Mo3Se2SnTe6 [P3m1]
functional: r2SCAN+rVV10
formation energy per atom: -0.3 eV atom⁻¹

CTe2 [Cmce]
functional: vdW-DF-C09
atomic volume: 31 A^3/atom

Fe5Mn2Pt [P4mm]
functional: PET-OMat-S (machine-learned potential)
remark: without LO-TO splitting
highest phonon wavenumber at q = 0 (without LO–TO splitting): 274 cm-1

PtCu6In [P-6m2], at 2.5 GPa
functional: r²SCAN
relative volume change: -1.543 %

Sr2IrO4 (distrontium iridium tetroxide) [I4/mmm]
functional: HSE06
net spin moment: 0.1 μB per atom
lab value: Sr2IrO4 (K2NiF4 type): saturation moment per atom = 0.02 μB (in a saturating field, weak ferromagnetism of canted antiferromagnet, isothermal magnetisation)

AsBiK6 [P-6m2], +1% (10-10) biaxial strain
functional: r²SCAN
atomic volume: 42 A^3/atom

As3In7NP3 [R3m]
functional: r²SCAN
density ρ: 5.313 g/cm³
nearest-neighbor distance averaged over all atoms: 2.498 Å
unit-cell edge length a: 4.151 Å
unit-cell parameter c: 71.32 Å
mean distance between the phosphorus site and the 4 closest atoms: 2.549 Å

F6InSb [R-3]
functional: r²SCAN
elastic constant C33: 53.56 GPa
elastic constant C44: 30.89 GPa
vL (polycrystal): 2.751 km s⁻¹
aggregate shear-wave velocity VS: 1.786 km s⁻¹
Debye characteristic temperature from elastic data: 231.7 K

Na3PuO4 [Fmmm], +3.6% biaxial strain in the (001) plane
functional: PET-OMat-S (machine-learned potential)
strain energy: 12.84 meV/atom
average in-plane normal stress (+ tensile, − compressive): 4.063 GPa

CuLa2O6Pd [R-3]
functional: PBEsol+DMFT
largest long-lived d-shell local moment in the paramagnetic state: 0.808 Bohr magnetons
largest instantaneous d-shell moment m_inst: 1.116 Bohr magnetons

RuB (ruthenium monoboride) [P-6m2], at 3 GPa
functional: HSE12s
computed energy band gap: 0.0 eV

SbCl3 (antimony trichloride) [P-31m]
functional: LDA
elastic constant C33: 20.26 GPa
elastic constant C44: 4.60 GPa
isotropic Poisson ratio (VRH): 0.313

CMn2P2Sr2 [C2/m]
functional: r²SCAN
atomic volume: 18 A^3/atom

CaSbAsO6 [P312]
functional: MACE-MPA-0 (machine-learned potential)
remark: without LO-TO splitting
highest phonon wavenumber at q = 0 (without LO–TO splitting): 668 cm-1

CdGeRb2Se4 [I-4], I-4 ordering, 33% unlike pairs
functional: r²SCAN
energy difference ΔE with respect to the I-4 arrangement having 100% dissimilar-atom pairs: 100.9 meV/atom

Hg3MgS4 [R3m], +1.6% (0001) biaxial strain
functional: MACE-MPA-0+D3(BJ) (machine-learned potential)
strain energy: 3.693 meV/atom
average in-plane normal stress (+ tensile, − compressive): 1.465 GPa